Calculated properties

- bare, unpassivated (110) InP, surface P atom (bonded to 3 In, and to Ti of the adsorbate; 0.3 Å below the adsorbate-free surface's top heavy atom) beside the adsorbed product of the step TiCl4 → TiCl3* + Cl*, at a coverage of 0.68/nm²: r2SCAN+rVV10 (remark: the product may have lower forms) distance from P to its nearest bonded In neighbour 2.59 angstrom, largest bonded P–In distance 2.70 angstrom, P–Ti bond length to the adsorbate 2.34 angstrom